Simulation summary

| Compound | Functional | Remark | Energy change of the surface reaction, each species adsorbed on its own [eV] |
|---|---|---|---|
| the reaction CH3* → CH2* + H* on Mo(321) | rev-vdW-DF2 | not checked against measurements | -0.08 |
| SiHF3(ads) → SiHF2(ads) + F(ads) on the Ru(0001) surface | optB88-vdW//rev-vdW-DF2 | not checked against measurements | -0.50 |